Computed values

r2SCAN meta-GGA gives Na<sub>2</sub>TiNi<sub>2</sub>S<sub>4</sub> [C2/m] (remark: without LO-TO splitting) a maximum zone-center phonon frequency (no LO-TO splitting) of 350 cm-1.

DFT (PBEsol) gives RaPbTeO<sub>6</sub> [P312] (remark: without LO-TO splitting) a maximum zone-center phonon frequency (no LO-TO splitting) of 640 cm-1.

DFT (PBEsol) predicts that Tl<sub>3</sub>In<sub>2</sub>I<sub>5</sub> [C2/m] (remark: without LO-TO splitting) has a maximum zone-center phonon frequency (no LO-TO splitting) of 77 cm-1.

MACE-MPA-0 (machine-learned potential) gives BaIrNiZn [R3m] (remark: without LO-TO splitting) a maximum zone-center phonon frequency (no LO-TO splitting) of 208 cm-1.

r2SCAN meta-GGA predicts that Pt<sub>4</sub>Ni<sub>4</sub>Ga [I4/mmm] (remark: doubtful; without LO-TO splitting) has a maximum zone-center phonon frequency (no LO-TO splitting) of 251 cm-1.

PET-OMat-S (machine-learned potential) gives CoCu<sub>2</sub>Al [C2/m] (remark: without LO-TO splitting) a maximum zone-center phonon frequency (no LO-TO splitting) of 329 cm-1.

DFT (PBEsol) gives NbW2Mo8 [C2/m] (remark: without LO-TO splitting) a maximum zone-center phonon frequency (no LO-TO splitting) of 259 cm-1.

DFT (PBEsol) gives magnesium selenate (MgSeO<sub>4</sub>) [I-4] (remark: without LO-TO splitting) a maximum zone-center phonon frequency (no LO-TO splitting) of 886 cm-1.

r2SCAN meta-GGA predicts that Ba<sub>2</sub>HgAsBi [Cmc2<sub>1</sub>] (remark: without LO-TO splitting) has a maximum zone-center phonon frequency (no LO-TO splitting) of 147 cm-1.

MACE-MPA-0 (machine-learned potential) gives Ti<sub>5</sub>ZnGa<sub>2</sub> [I4/mmm] (remark: without LO-TO splitting) a maximum zone-center phonon frequency (no LO-TO splitting) of 223 cm-1.

PET-OMAD-S (machine-learned potential) predicts that HfTiN<sub>2</sub> [P6<sub>3</sub>/mmc] (remark: without LO-TO splitting) has a maximum zone-center phonon frequency (no LO-TO splitting) of 637 cm-1.

DFT (PBEsol) predicts that V<sub>2</sub>CSn MAX phase (remark: without LO-TO splitting) has a maximum zone-center phonon frequency (no LO-TO splitting) of 696 cm-1.

PET-OMat-S (machine-learned potential) gives TaNi5 [Cmmm] (remark: without LO-TO splitting) a maximum zone-center phonon frequency (no LO-TO splitting) of 265 cm-1.

DFT (PBEsol) predicts that SrBeSbH [P3m1] (remark: without LO-TO splitting) has a maximum zone-center phonon frequency (no LO-TO splitting) of 1464 cm-1.

EAM (force field) gives Cu7Al6 [R-3m] (remark: without LO-TO splitting) a maximum zone-center phonon frequency (no LO-TO splitting) of 314 cm-1.

DFT (PBEsol) gives BaAuAgGe<sub>2</sub> [I-4m2] (remark: without LO-TO splitting) a maximum zone-center phonon frequency (no LO-TO splitting) of 185 cm-1.

DFT (PBEsol) predicts that Sb<sub>5</sub>Se<sub>5</sub>S<sub>2</sub> [C2/m] (remark: without LO-TO splitting) has a maximum zone-center phonon frequency (no LO-TO splitting) of 247 cm-1.

PET-OMat-S (machine-learned potential) gives LaZrNi<sub>2</sub>Ge<sub>2</sub> [P-3m1] (remark: without LO-TO splitting) a maximum zone-center phonon frequency (no LO-TO splitting) of 229 cm-1.

SevenNet-0 (machine-learned potential) predicts that Sc<sub>3</sub>CuAl<sub>2</sub> [P4/mmm] (remark: without LO-TO splitting) has a maximum zone-center phonon frequency (no LO-TO splitting) of 232 cm-1.

DFT (PBEsol) predicts that HfMo<sub>2</sub>Ga<sub>2</sub> [P4/mbm] (remark: without LO-TO splitting) has a maximum zone-center phonon frequency (no LO-TO splitting) of 311 cm-1.

PET-MAD-S 1.6 (machine-learned potential) predicts that Ti<sub>2</sub>NbCN<sub>2</sub> [I4/mmm] (remark: without LO-TO splitting) has a maximum zone-center phonon frequency (no LO-TO splitting) of 589 cm-1.

PET-OMat-S (machine-learned potential) predicts that Mg<sub>3</sub>Y<sub>3</sub>Zn<sub>2</sub>Al [P-62m] (remark: doubtful: it relaxed to a cell whose proportions differ from the given one's by over 8%; without LO-TO splitting) has a maximum zone-center phonon frequency (no LO-TO splitting) of 308 cm-1.

PET-OMat-S (machine-learned potential) predicts that Pd<sub>2</sub>AgCu<sub>3</sub> [P4/mmm] (remark: without LO-TO splitting) has a maximum zone-center phonon frequency (no LO-TO splitting) of 206 cm-1.

PET-OMAD-S (machine-learned potential) gives TiTaWAl [P4mm] (remark: without LO-TO splitting) a maximum zone-center phonon frequency (no LO-TO splitting) of 310 cm-1.